r2SCAN+rVV10 predicts that monoclinic KLiSi<sub>2</sub>O<sub>5</sub> (P2<sub>1</sub>, no. 4) has a ρ<sub>calc</sub> of 2.63 g/cm3, an E<sub>hull</sub> (compound itself excluded from the hull) of -9 meV per atom and a cohesion energy of 5.77 eV atom⁻¹.